First-principles data

- ZnAgGaSe2S [P1]: DFT-HSE06 calculated band gap 1.43 eV
- Mn5Pt [Cmmm]: DFT-PBEsol (remark: doubtful) magnetic moment 0.15 μB/atom
- Ba2AlTaO6 [Fm-3m]: PET-OMat-S (machine-learned potential) (remark: without LO-TO splitting) highest zone-center phonon 747 cm-1
- ordered MgS0.5Te0.5 [P3m1]: PBEsol on HSE06 bands+SOC electron mobility at 300 K (mean over directions) 211.7 cm²/(V s), electron mobility at 300 K (in the basal plane) 207.3 cm²/(V s), electron mobility at 300 K (along c) 220.3 cm²/(V s), hole mobility at 300 K (mean over directions) 34.21 cm²/(V s), hole mobility at 300 K (in the basal plane) 50.65 cm²/(V s)
- Pb3Sn2HgTe6 [C2/m]: MACE-MPA-0 (machine-learned potential) shear modulus (Hill average) 14.23 GPa, Young's modulus (Hill average) 37.70 GPa, Poisson's ratio (Hill average) 0.325, longitudinal speed of sound in a polycrystal 2.695 km/s, transverse speed of sound in a polycrystal 1.373 km/s, elastic Debye temperature 142.1 K
- NbVPd2 [P4/mmm], in the unit cell of TaNbPd2: DFT-HSE06 (remark: without LO-TO splitting) highest zone-center phonon 196 cm-1
- CuIn2SnBi [P3m1]: revTPSS (remark: doubtful: it includes the strain energy of another functional's geometry) formation energy 0.10 eV/atom
- purple plague (AuAl2) [Fm-3m], +2.4% (001) biaxial strain: DFT-PBEsol (remark: without LO-TO splitting) highest zone-center phonon 285 cm-1